First-principles data

crystal  system  theory  remark  result
N_O defect near the Al$_{2}$O$_{3}$-on-Al$_{0.25}$Ga$_{0.75}$N(0001) interface  1.0 Å from interface 1 into the amorphous Al$_{2}$O$_{3}$ layer, Ga-polar Al$_{0.25}$Ga$_{0.75}$N(0001) in contact with a-Al$_{2}$O$_{3}$, site with 2 Al, 1 Ga nearest neighbours  HISS  one site in one model; a metastable level in HSE06; not converged with the cell's size; the same calculation in HSE06 missed its lab check  ε(+1/0) − E$_{VBM}$, Al$_{0.25}$Ga$_{0.75}$N 1.19 eV
near-interface V_N, Si$_{3}$N$_{4}$ on the polar faces of Al$_{0.25}$Ga$_{0.75}$N  5.5 Å into amorphous Si$_{3}$N$_{4}$ from interface 1 (metal-polar Al$_{0.25}$Ga$_{0.75}$N(0001)/Si$_{3}$N$_{4}$), site bonded to 3 Si  HSE06  one site in one model; a metastable level; the defect moves or rebonds away from this site; this method missed its lab check  ε(+1/0) − E$_{VBM}$, Al$_{0.25}$Ga$_{0.75}$N 3.21 eV; conduction band minimum of Al$_{0.25}$Ga$_{0.75}$N minus the (+1/0) charge transition level 0.51 eV; (+1/0) charge transition level above the VBM of amorphous Si$_{3}$N$_{4}$ 2.69 eV; (+1/0) charge transition level below the CBM of amorphous Si$_{3}$N$_{4}$ 1.75 eV; ε(0/-1) − E$_{VBM}$, Al$_{0.25}$Ga$_{0.75}$N 1.90 eV; conduction band minimum of Al$_{0.25}$Ga$_{0.75}$N minus the (0/-1) charge transition level 1.82 eV
N_3≡Ge configuration, Ge substituting for the dangling-bond Ga, near the interface of SiO$_{2}$ on the polar Al$_{0.25}$Ga$_{0.75}$N faces  in the Al$_{0.25}$Ga$_{0.75}$N layer, 0.6 Å from its metal-polar (0001) boundary with SiO$_{2}$ (interface 1)  r2SCAN  one site in one model; one charge is only metastable; the defect moves or rebonds away from this site; the carrier is trapped on other atoms nearby; the same calculation in HSE06 missed its lab check  ε(-1/-2) − E$_{VBM}$, Al$_{0.25}$Ga$_{0.75}$N 3.71 eV